According to r2SCAN+U, Ca₄MnO₅ (P2/m, No. 10) has an atomic volume of 13 A^3/atom.
At the r2SCAN+rVV10 level, ordered Rb₀.₅K₁.₅PtC₂ (P2₁/m, No. 11) shows a volumetric mass density of 4.47 g/cm³, an energy relative to competing phases of 1 meV/atom and a cohesive energy of the solid of 4.80 eV/atom.